Calculated properties

Q: What does HISS give for near-interface V_O, monoclinic HfO2(001) on amorphous SiO2 (d = 3.4 Å from interface 1 into the monoclinic HfO2 layer, site with 3 Hf nearest neighbours) (remark: one site in one model; the same calculation in HSE06 missed its lab check)?
A: The U_eff (q = -1) is -0.24 eV.

Q: What does HISS give for interstitial O in amorphous In-Ga-O with an In/Ga atomic ratio of 1/2 (at a site where it rests at charge 0 as a peroxide ion, with O bonded to Ga at 1.95 Å, In at 2.31 Å, In at 2.54 Å, and O bonded to In at 2.19 Å, In at 2.22 Å, In at 2.49 Å) (remark: a learned potential made the glass; not checked against measurements, and a related check on crystals missed; a single hole may be bound too weakly; one site in one model)?
A: The effective correlation energy U is -0.20 eV.

Task: estimate the HSE06 result for interstitial O2 in amorphous In-Ga-O (In:Ga = 2:1) (located by a void, where at net charge 0 it sits as triplet molecular O2, one end forming a 2.62 Å In–O bond and the other O free of metal bonds) (remark: a learned potential made the glass; not checked against measurements, and a related check on crystals missed; one site in one model).
Answer: effective correlation energy U 0.33 eV

Task: estimate the r²SCAN result for an O-O dimer formed by self-trapped holes (peroxide, defect charge +2) in a-InGaZnO4 (on atoms within a few Å of an O site at the top of the valence band, originally bonded to Zn at 1.97 Å, Ga at 1.99 Å, In at 2.13 Å, Zn at 2.16 Å) (remark: a learned potential made the glass; not checked against measurements, and a related check on crystals missed; a single hole may be bound too weakly; one site in one model; the holes would rather be in the valence band).
Answer: effective correlation energy U -0.47 eV

Task: estimate the HSE06 (relaxed in HSE06) result for interstitial O in amorphous Ga2O3 (at a site where it rests at charge 0 as a peroxide ion, with O bonded to Ga at 2.07 Å, Ga at 2.08 Å, and O bonded to Ga at 1.92 Å, Ga at 1.96 Å) (remark: a learned potential made the glass; not checked against measurements, and a related check on crystals missed; one site in one model).
Answer: effective correlation energy U -0.69 eV

Q: What does r²SCAN give for V_O near the SiO2/4H-SiC(11-20) interface (d = 3.9 Å from interface 1 into a-SiO2, local coordination 2 × Si) (remark: one site in one model; not converged with the cell's size; the same calculation in HSE06 missed its lab check)?
A: The U_eff (q = +1) is -1.93 eV.

Task: estimate the r²SCAN result for O interstitial in amorphous In-Ga-Zn-O (In:Ga:Zn = 2:1:1) (at a site where it rests at charge 0 as a peroxide ion, with O bonded to In at 2.19 Å, In at 2.19 Å, and O bonded to Zn at 1.94 Å, Zn at 2.04 Å) (remark: a learned potential made the glass; not checked against measurements, and a related check on crystals missed; a single hole may be bound too weakly; one site in one model).
Answer: effective correlation energy U -0.03 eV

Q: What does TASK give for a Si vacancy near the interface of SiO2 on Si0.75Ge0.25(001) strained to Si (0.6 Å into the Si0.75Ge0.25 from interface 2, at a site bonded to 2 O + 2 Si) (remark: one site in one model; includes a wider rearrangement of the stack; not converged with the cell's size; the same calculation in HSE06 missed its lab check)?
A: The U_eff (q = 0) is 1.57 eV and the U_eff (q = -1) is -0.68 eV.

Task: estimate the HISS result for N-doped amorphous In-Ga-O (one N_O, In:Ga = 1:1) (where the host O had one 2.02 Å bond to Ga and three bonds to In of 2.09, 2.17 and 2.33 Å) (remark: a learned potential made the glass; not checked against measurements, and a related check on crystals missed; a single hole may be bound too weakly; one site in one model).
Answer: effective correlation energy U -0.35 eV

Q: What does DD-PBE0 give for interstitial O in amorphous In-Zn oxide (In:Zn = 5:1) (at a site where it rests at charge 0 as a peroxide ion, with O bonded to In at 2.19 Å, In at 2.20 Å, In at 2.64 Å, and O bonded to In at 2.13 Å, In at 2.29 Å) (remark: a learned potential made the glass; not checked against measurements, and a related check on crystals missed; a single hole may be bound too weakly; one site in one model; includes a lasting rearrangement of the glass)?
A: The effective correlation energy U is -0.62 eV.

Q: What does r²SCAN give for interstitial O in amorphous In-Zn-O with an In/Zn atomic ratio of 1/1 (at a site where it rests at charge 0 as a peroxide ion, with O bonded to Zn at 2.08 Å, In at 2.18 Å, and O bonded to Zn at 1.96 Å, In at 2.19 Å, Zn at 2.36 Å) (remark: a learned potential made the glass; not checked against measurements, and a related check on crystals missed; a single hole may be bound too weakly; one site in one model)?
A: The effective correlation energy U is 0.06 eV.

Q: What does TASK give for an O vacancy near the interface of amorphous Al2O3 on amorphous InGaZnO4 (2.4 Å into the amorphous InGaZnO4 from interface 1, at a site bonded to 2 Ga + 1 Zn) (remark: one site in one model; a nearby site is lower; a lower state of another sort isn't counted; not converged with the cell's size; a lower structure may be missing; the same calculation in HSE06 missed its lab check)?
A: The U_eff (q = +1) is -0.75 eV.

Task: estimate the r²SCAN result for an O vacancy near the interface of Al2O3 on GaN(0001) (3.6 Å into the amorphous Al2O3 from interface 1, the Ga face, (0001), of GaN against Al2O3, at a site bonded to 3 Al) (remark: one site in one model; a lower structure may be missing; the same calculation in HSE06 missed its lab check).
Answer: U_eff (q = +1) 0.10 eV

Task: estimate the DD-PBE0 result for a peroxide defect formed by hole self-trapping (charge state +2) in amorphous In-Ga-Zn-O (In:Ga:Zn = 3:1:1) (within a few Å of a VBM O site, initial bond lengths: O–Ga 1.83 Å, O–Zn 2.03 Å, O–In 2.10 Å) (remark: a learned potential made the glass; not checked against measurements, and a related check on crystals missed; a single hole may be bound too weakly; one site in one model).
Answer: effective correlation energy U -0.19 eV

Q: What does HISS give for (O2)_i in a-In2O3 (cavity-adjacent position occupied in the 0 charge state by spin-triplet O2, both O atoms uncoordinated by metal) (remark: a learned potential made the glass; not checked against measurements, and a related check on crystals missed; one site in one model)?
A: The effective correlation energy U is 0.71 eV.

Task: estimate the r²SCAN result for N-doped amorphous Ga-Zn-O (one N_O, Ga:Zn = 5:1) (at an O site with original Ga–O bond lengths of 1.86, 1.89 and 1.98 Å) (remark: a learned potential made the glass; not checked against measurements, and a related check on crystals missed; a single hole may be bound too weakly; one site in one model; may include the glass's own relaxation).
Answer: effective correlation energy U 0.53 eV

Q: What does TASK give for an O vacancy near the interface of amorphous HfO2 on amorphous Al2O3 (0.5 Å into the amorphous HfO2 from interface 2, at a site bonded to 1 Al + 3 Hf) (remark: one site in one model; not converged with the cell's size; a lower structure may be missing; the same calculation in HSE06 missed its lab check)?
A: The U_eff (q = +1) is -0.63 eV.

Task: estimate the TASK result for a Si dangling bond (backed by three Si) near the interface of HfO2 on Si(001) (0.7 Å into the Si from interface 2, the lower (001) face of Si against HfO2) (remark: one site in one model; the same calculation in HSE06 failed its lab check).
Answer: U_eff (q = 0) 0.36 eV

Task: estimate the HISS result for substitutional N at the O site in a-InGaZnO with In:Ga:Zn = 1:1:2 (local environment of the original O: Zn–O 1.94 and 2.00 Å, In–O 2.12 Å, Ga–O 2.14 Å) (remark: a learned potential made the glass; not checked against measurements, and a related check on crystals missed; a single hole may be bound too weakly; one site in one model).
Answer: effective correlation energy U 0.11 eV

Q: What does HSE06 (relaxed in HSE06) give for substitutional N at the O site in a-InGaZnO with In:Ga:Zn = 1:1:4 (first shell of the O site before the defect is introduced: Ga at 1.82 Å, Zn at 1.89 and 1.92 Å) (remark: a learned potential made the glass; not checked against measurements, and a related check on crystals missed; one site in one model)?
A: The effective correlation energy U is 1.84 eV.

Q: What does DD-PBE0 give for O interstitial in amorphous In-Ga-Zn-O (In:Ga:Zn = 1:3:2) (at a site where it rests at charge 0 as a peroxide ion, with O bonded to Zn at 1.98 Å, Zn at 2.07 Å, and O bonded to Ga at 1.85 Å, Ga at 2.13 Å) (remark: a learned potential made the glass; not checked against measurements, and a related check on crystals missed; a single hole may be bound too weakly; one site in one model; includes a lasting rearrangement of the glass)?
A: The effective correlation energy U is -0.56 eV.

Q: What does HSE06 give for near-interface O vacancy in GeO2/Ge(001) (d = 2.5 Å from interface 2 into a-GeO2, local coordination 2 × Ge) (remark: one site in one model; not converged with the cell's size; this method missed its lab check)?
A: The U_eff (q = +1) is 0.19 eV and the U_eff (q = 0) is 1.86 eV.

Q: What does HSE06 give for oxygen vacancy near the a-HfO2/a-InGaZnO4 interface (0.7 Å deep in the a-InGaZnO4 layer measured from interface 1, bonded to 1 Hf, 1 In and 1 Zn) (remark: one site in one model; a nearby site is lower; a lower state of another sort isn't counted; a lower structure may be missing; this method missed its lab check)?
A: The U_eff (q = +1) is -0.62 eV.

Task: estimate the HISS result for an O vacancy near the interface of amorphous Al2O3 on β-Ga2O3(-201) (0.7 Å into the amorphous Al2O3 from interface 2, at a site bonded to 2 Al + 2 Ga) (remark: one site in one model; a lower structure may be missing; the same calculation in HSE06 missed its lab check).
Answer: U_eff (q = +1) -0.21 eV

Q: What does HISS give for an interstitial O2 molecule in amorphous In-Ga oxide (In:Ga = 3:1) (at a site beside a void where it rests at charge 0 as a triplet O2 molecule, with O bonded to In at 2.64 Å, and O bonded to In at 2.51 Å, In at 2.51 Å) (remark: a learned potential made the glass; not checked against measurements, and a related check on crystals missed; one site in one model; includes a lasting rearrangement of the glass)?
A: The effective correlation energy U is 1.36 eV.

Task: estimate the HSE06 result for H_i at the a-SiO2/a-InGaZnO4 interface (model no. 2) (1.5 Å from interface 1 in a-SiO2, bonded to 1 O for q = +1 and to 1 O for q = -1) (remark: one site in one model; includes a wider rearrangement of the stack; the H stays a proton, with its electrons on the stack's own atoms; its depth differs with its charge; this method missed its lab check).
Answer: U_eff (q = 0) -1.50 eV

Q: What does HSE06 (relaxed in HSE06) give for an interstitial O2 in amorphous InGaZnO_x (In:Ga:Zn = 4:1:1) (cavity-adjacent position occupied in the 0 charge state by spin-triplet O2, both O atoms uncoordinated by metal) (remark: a learned potential made the glass; not checked against measurements, and a related check on crystals missed; one site in one model)?
A: The effective correlation energy U is 0.69 eV.

Task: estimate the TASK result for the O interstitial near the amorphous Al2O3/bixbyite In2O3(001) interface (z = 1.9 Å into a-Al2O3 (z = 0 at interface 2), bonding neighbors: q = +2, 2 Al + 1 In, and q = -2, 4 Al) (remark: one site in one model; the defect moves or rebonds away from this site; its depth differs with its charge; a lower state of another sort isn't counted; the same calculation in HSE06 missed its lab check).
Answer: U_eff (q = +1) 0.82 eV

Task: estimate the HSE06 result for V_O near the interfaces of a Hf0.5Zr0.5O2/SiO2 bilayer on Si(001) (1.8 Å into the amorphous Hf0.5Zr0.5O2 from interface 3, the second interface of SiO2 with Hf0.5Zr0.5O2, at a site bonded to 1 Hf + 1 Si) (remark: one site in one model; not converged with the cell's size; a lower structure may be missing; this method missed its lab check).
Answer: U_eff (q = +1) -2.57 eV

Task: estimate the HSE06+D3(BJ) result for an O vacancy near the interface of amorphous HfO2 on single-layer WSe2 (d = 2.0 Å from interface 2 into a-HfO2, local coordination 3 × Hf) (remark: one site in one model; the defect moves or rebonds away from this site; a lower structure may be missing; this method missed its lab check).
Answer: U_eff (q = +1) -2.11 eV

Q: What does TASK give for a near-interface Ga dangling bond backed by three N, HfO2 on GaN(0001) (interface 1 (HfO2 on Ga-polar GaN(0001)), 0.7 Å into the GaN) (remark: one site in one model; the same calculation in HSE06 failed its lab check on Si and SiC)?
A: The U_eff (q = 0) is 0.67 eV.

Task: estimate the DD-PBE0 result for N on O's site in amorphous In-Ga-Zn oxide (In:Ga:Zn = 10:1:1) (at an O site originally bonded to In at 2.08 Å, Zn at 2.09 Å, In at 2.11 Å, In at 2.52 Å) (remark: a learned potential made the glass; not checked against measurements, and a related check on crystals missed; a single hole may be bound too weakly; one site in one model; may include the glass's own relaxation).
Answer: effective correlation energy U -0.54 eV